DFT results

[PET-MAD-S 1.6 (machine-learned potential)] Pb5SSe2Te2 (C2/m) (remark: without LO-TO splitting): ω_max(Γ) = 199 1/cm
[MEAM (force field)] VNi (P4/nmm) (remark: without LO-TO splitting): ω_max(Γ) = 307 1/cm
[DFT-PBEsol] Sr2CaAg6 (P6/mmm) (remark: without LO-TO splitting): ω_max(Γ) = 168 1/cm
[MACE-MPA-0 (machine-learned potential)] SrCuMnSe3 (Cmcm) (remark: without LO-TO splitting): ω_max(Γ) = 187 1/cm
[DFT-PBEsol] Hf2CBi (P6_3/mmc) (remark: without LO-TO splitting): ω_max(Γ) = 581 1/cm
[PET-OMat-S (machine-learned potential)] Ta2MoCrN4 (P-6m2) (remark: without LO-TO splitting): ω_max(Γ) = 531 1/cm
[PET-OMAD-S (machine-learned potential)] Sr5Ca2 (C2/c) (remark: without LO-TO splitting): ω_max(Γ) = 120 1/cm
[SevenNet-0 (machine-learned potential)] Ca3Pd2In3Ge (P-62m) (remark: without LO-TO splitting): ω_max(Γ) = 167 1/cm
[DFT-PBEsol] CoPtZn2 (Fm-3m) (remark: without LO-TO splitting): ω_max(Γ) = 228 1/cm
[MACE-MPA-0 (machine-learned potential)] Y3Ag3Si2Ge (P-62m) (remark: without LO-TO splitting): ω_max(Γ) = 266 1/cm
[MACE-MPA-0 (machine-learned potential)] Sc3Pt2Ga3 (P-62m) (remark: without LO-TO splitting): ω_max(Γ) = 246 1/cm
[PET-OMAD-S (machine-learned potential)] Sc3PdAl3Si2 (P-62m) (remark: without LO-TO splitting): ω_max(Γ) = 366 1/cm
[PET-MAD-S 1.6+D3(BJ) (machine-learned potential)] Ba3Se2Po (P-3m1) (remark: without LO-TO splitting): ω_max(Γ) = 150 1/cm
[PET-MAD-S 1.6 (machine-learned potential)] B5P2AsSb2 (C2) (remark: without LO-TO splitting): ω_max(Γ) = 736 1/cm
[DFT-PBEsol] BeCdSSe (P3m1) (remark: without LO-TO splitting): ω_max(Γ) = 514 1/cm
[DFT-PBEsol] Rh3BSn (I4/mcm) (remark: without LO-TO splitting): ω_max(Γ) = 659 1/cm